crystal & system & functional & remark & result \\
\hline
the reaction (CH3)2NNH2* → N(CH3)2* + NH2* on Mo(110) precovered with 10.7 CO per nm² & 1.12 nm² cell & harmonic transition-state theory on optB88-vdW//rev-vdW-DF2 & the same calculation in rev-vdW-DF2 missed its lab check on clean surfaces' barriers; may be too fast, as any rise to the separated fragments isn't counted & log10 of the forward rate coefficient in s⁻¹ at 200 °C 5.5; log10 of the forward rate coefficient in s⁻¹ at 300 °C 6.9; log10 of the forward rate coefficient in s⁻¹ at 400 °C 8.0 \\
the reaction Ru(CH2CHCH2)2(cod)* → Ru(cyclo[CCH2CH2CHCHCH2CH2CH])(CH2CHCH2)2* + H* on Ru(0001) precovered with 1.9 CH2CHCH2 per nm² & 1.59 nm² cell, cod: 1,5-cyclooctadiene & harmonic transition-state theory on optB88-vdW//rev-vdW-DF2 & the same calculation in rev-vdW-DF2 missed its lab check on clean surfaces' barriers; the barrier may be too high, as the path starts above the reactants' lowest state; may be too fast, as any rise to the separated fragments isn't counted & log10 of the forward rate coefficient in s⁻¹ at 200 °C -0.4; log10 of the forward rate coefficient in s⁻¹ at 300 °C 1.9; log10 of the forward rate coefficient in s⁻¹ at 400 °C 3.6 \\
CCHCHCHCHC* + O* → CCHCHCHCC* + OH* on Ir(100) & - & harmonic transition-state theory on RPBE//rev-vdW-DF2 & - & log10 of the forward rate constant in s⁻¹ at 200 °C, per site at unit coverages 2.9; log10 of the forward rate constant in s⁻¹ at 300 °C, per site at unit coverages 4.8; log10 of the forward rate constant in s⁻¹ at 400 °C, per site at unit coverages 6.2; log₁₀(k_−1/s⁻¹), reverse step, per site with θ = 1 for each reacting adsorbate, T = 300 °C 1.9 \\